First-principles data

Sn2Cd2AsSb3 (C2, #5), ε_biax = -2.25% in the (100) plane, all other strains zero
functional: DFT-r2SCAN
energy relative to the unstrained cell: 11.47 meV/atom
mean in-plane stress, positive in tension: -2.429 GPa

Cu2SrGeS4 (I-42m, #121)
functional: DFT-r2SCAN
formation energy: -0.9 eV per atom

Cd6S2SeTe3 (Cm, #8), ε_biax = +2% in the (001) plane, all other strains zero
functional: DFT-r2SCAN
mean distance to the nearest neighbour: 2.688 Å
shortest distance from Te to its first shell of neighbours: 2.817 Å
longest distance from Te to its first shell of neighbours: 2.902 Å

Cu3CoSc4 (P4/mmm, #123), ε_biax = -3.6% in the (001) plane, all other strains zero
functional: DFT (LDA)
calculated band gap: 0.0 eV

LiHg2InSe2S2 (P-4)
functional: DFT-r2SCAN
calculated band gap: 1.0 eV

Cu2YAl (Fm-3m, #225)
functional: DFT-r2SCAN
volume: 17 Å³ per atom

Cu3Au5 (P4/mmm, #123)
functional: optB88-vdW
formation energy: -0.1 eV per atom

Rb2MgIBr3 (Immm)
functional: optB86b-vdW
mean electron effective mass: 0.34 electron masses